{"compound": "geikielite (magnesium metatitanate)", "system": "Ir dopant on a Mg site, 1 out of 8", "experiment": "undoped MgTiO3 (R-3): band gap = 3.7 eV (298 K)", "method": "HSE06", "calculated widest band gap in the vicinity of the Fermi level [eV]": 2.464, "calculated E_gap (HOMO-LUMO) [eV]": 0.000, "net spin magnetization integrated over the cell [μB]": 1, "maximum site-projected spin moment [μB]": 0.244}
{"compound": "Ag1 Al1 O4 Zn2", "space_group": "I-42m, No. 121", "system": "Ge dopant on an Al site, 1 out of 4", "method": "HSE06", "calculated widest band gap in the vicinity of the Fermi level [eV]": 1.509, "calculated E_gap (HOMO-LUMO) [eV]": 0.000}
{"compound": "Cd2 O6 Sb1 Y1", "space_group": "R3, No. 146", "method": "PBE0", "calculated widest band gap in the vicinity of the Fermi level [eV]": 4.266, "calculated E_gap (HOMO-LUMO) [eV]": 4.266}
{"compound": "Al6 As5 Ga1 P2", "space_group": "Imm2, No. 44", "system": "Si dopant on an As site (site 4 of 5), 1 out of 10", "method": "PBEsol", "calculated widest band gap in the vicinity of the Fermi level [eV]": 1.034, "calculated E_gap (HOMO-LUMO) [eV]": 0.000}